{"compound": "W(NtBu)2(NMe2)2 adsorbed on α-cristobalite SiO2(101) with 4.9 F per nm²", "system": "molecular adsorption, coverage 0.61 nm⁻²", "method": "HSE06-D3//r²SCAN+rVV10", "remark": "not checked against measurements", "adsorption energy E_ads (negative = exothermic) [eV]": -0.75}
{"compound": "one O atom on isolated graphene with one C6 ring removed and the dangling bonds of its 6 rim carbons each saturated by one F", "system": "at the transition state for permeation", "method": "r²SCAN+rVV10", "distance from the midplane of the sheet [Å]": 0.82, "net atomic charge of O from Bader analysis [e]": -1.16, "m_O within the PAW augmentation sphere [Bohr magnetons]": 0.00, "nearest-neighbor distance from guest O to sheet C [Å]": 1.23, "greatest distance by which a membrane atom is displaced [Å]": 0.96, "substrate deformation energy [eV]": 4.46}
{"compound": "hydroxylated MgO(111) (13.1 bridging OH/nm²)", "system": "O atom (in C5H5MgO3; bonded to C and O; one of 2 alike) of the adsorbed product of the step O-Mg(C5H5)* + O3 → O-Mg(C5H5O3)* (earlier: MgCp2 binds at O-H and loses Cp as CpH), adsorbed at a surface density of 1.09 × 10¹⁴ per cm²", "method": "r²SCAN ΔSCF on r²SCAN+rVV10 geometries", "remark": "not checked against measurements; the product may have lower forms", "initial-state term of ΔEB(O 1s) relative to O bonded to O in gaseous O3 [eV]": -3.77}
{"compound": "initially bare amorphous InGaZnO4, after replacing 7.7 O per nm² by 2 Cl each", "system": "removal of one surface atom as InCl3(g), 1.16 nm² cell", "method": "RPBE//r²SCAN+rVV10", "remark": "not checked against measurements; a rebuilt layer, which a real surface needn't reach; an upper bound; one patch of a glass that a learned potential made", "removal energy at the easiest site found, with any ligands taken from the surface [eV]": 0.61}
{"compound": "the reaction cyclo[C(CH2CH2)CHCHCHCH]* + O* → cyclo[C(CH2CH)CHCHCHCH]* + OH* on Ir(100)", "method": "r²SCAN+rVV10//rev-vdW-DF2", "remark": "the same calculation in rev-vdW-DF2 missed its lab check; a lower minimum lies just before the saddle", "E_act vs. separately adsorbed reactants [eV]": 0.64}
{"compound": "metathesis reaction ScH2Cl + AlH3 → ScH3 + AlH2Cl in the gas phase", "method": "collision-limit rate theory on r²SCAN-D4//ωB97X-D3(BJ)", "remark": "not checked against measurements; no saddle was found, and the real rate may be far lower; the pair may be trapped as a complex", "base-10 logarithm of an upper limit to the limiting high-pressure rate constant k∞ in cm³ molecule⁻¹ s⁻¹ at 100 °C": -19.4, "base-10 logarithm of an upper limit to the limiting high-pressure rate constant k∞ in cm³ molecule⁻¹ s⁻¹ at 200 °C": -17.2, "base-10 logarithm of an upper limit to the limiting high-pressure rate constant k∞ in cm³ molecule⁻¹ s⁻¹ at 300 °C": -15.8, "base-10 logarithm of an upper limit to the limiting high-pressure rate constant k∞ in cm³ molecule⁻¹ s⁻¹ at 400 °C": -14.8}
{"compound": "diamond-cubic Ge", "space_group": "Fd-3m", "system": "Cu on Ge's site, at the measured lattice, charge -1, spin 1, about C3v symmetry, nucleus: Cu with 4 Ge at 2.31 to 2.35 Å, part of the defect and with the most spin", "method": "r²SCAN on HSE06 geometries", "remark": "not checked against measurements; the ground state is unsure; probably depends on the cell's size; sensitive to the k-mesh; rough, as it's sensitive to the k-mesh", "CQ(⁶³Cu) [MHz]": 28.2}
{"compound": "α-gallium nitride", "system": "defect pair of a Sn-for-Ga substitution and a H interstitial defect (Sn_{Ga}–H_{i}), total spin moment of 1 μB in the +1 charge state and 0 μB in the 0 charge state, with a metastable structure in the 0 charge state", "method": "r2SCAN", "remark": "one charge is never the lowest (negative U); such values missed their lab check", "PL FWHM (0 K, hole capture, initial charge 0) [eV]": 0.42}